We ran DFT (r2SCAN) on RhGeO4 (space group Cmmm) (+1% uniaxial strain along [010]) and found that its longest distance from Rh to its first shell of neighbours is 1.996 Å and its mean transverse strain is -0.085 %.
When LaMoN<sub>3</sub> (space group Ama2, no. 40) (on the lattice of YMoN3) is calculated with DFT (PBEsol) (remark: without LO-TO splitting), the highest zone-center phonon is 949 cm⁻¹.
When Cl<sub>2</sub>HY (space group P6<sub>3</sub>/mmc, no. 194) is calculated with optB88-vdW, the elastic constant C13 is 9.24 GPa, the elastic constant C33 is 33.44 GPa, the elastic constant C44 is 8.03 GPa and the Poisson's ratio (Hill average) is 0.247.
We ran DFT (r2SCAN) on WFe2 (space group Fd-3m) and found that its volume is 12.8 Å³ per atom.
We ran DFT (r2SCAN) on Mg3RhCu2 (space group P4/mmm) and found that its formation energy is -0.22 eV per atom.
We ran AFQMC on Al<sub>3</sub>As<sub>3</sub>InSb (space group P3m1, no. 156) and found that its cohesive energy is 3.572 eV/atom.
We ran PET-OMAD-S (machine-learned potential) on InNaSi (space group P4/nmm, no. 129) and found that its elastic constant C44 is 13.24 GPa, its Poisson's ratio (Hill average) is 0.316, its longitudinal speed of sound in a polycrystal is 3.658 km/s, its transverse speed of sound in a polycrystal is 1.899 km/s and its elastic Debye temperature is 218.2 K.
When Al<sub>6</sub>Ca<sub>4</sub>O<sub>13</sub> (space group I-43m, no. 217) is calculated with HSE12s (remark: without LO-TO splitting), the highest zone-center phonon is 889 cm⁻¹.
We ran DFT (PBEsol) on AuIn<sub>3</sub>Pd<sub>2</sub> (space group P4/mmm, no. 123) and found that its theoretical band gap is 0.00 eV.
When FePt<sub>3</sub> (space group P4/mmm, no. 123) is calculated with DFT-LDA, the density of states within about 0.4 eV of the Fermi level is 0.956 states/eV per atom and the largest spin moment on one atom is 3.165 μB. In experiments on FePt3 (Cu3Au type, Pm-3m), the ordered moment is 3.3 μB (for Fe, atomically ordered, neutron diffraction).
We ran hybrid DFT (HSE06) on AlN<sub>3</sub>Sc<sub>2</sub> (space group I4/mmm, no. 139) (remark: without LO-TO splitting) and found that its highest zone-center phonon is 749 cm⁻¹.
When AlOSc<sub>2</sub> (space group P6<sub>3</sub>/mmc, no. 194) is calculated with r2SCAN+rVV10, the volume is 15.6 Å³ per atom.
We ran RS-DDH on K<sub>2</sub>Se<sub>3</sub>Sn (space group P-1, no. 2) and found that its theoretical smallest direct gap is 3.265 eV.
When PbCdSn2Te4 (space group P2/m) (-2.4% uniaxial strain along [001]) is calculated with BEEF-vdW, the energy relative to the unstrained cell is 2.577 meV/atom and the uniaxial stress, positive in tension is -0.966 GPa.
We ran HSE06+D3(BJ) on 2H-S<sub>2</sub>Sn (+1.6% uniaxial strain along [11-20], other dimensions held) and found that its theoretical smallest direct gap is 2.740 eV. Experimentally, unstrained S2Sn (CdI2 type (C6), P-3m1) has a smallest direct gap of 2.88 eV (direct transition, optical absorption).
When AlGa<sub>2</sub>InSb<sub>4</sub> (space group R3m, no. 160) is calculated with SevenNet-0 (machine-learned potential), the elastic constant C44 is 13.91 GPa, the Poisson's ratio (Hill average) is 0.343, the Vickers hardness (empirical estimate) is 2.188 GPa, the longitudinal speed of sound in a polycrystal is 3.468 km/s, the transverse speed of sound in a polycrystal is 1.696 km/s and the elastic Debye temperature is 179.3 K.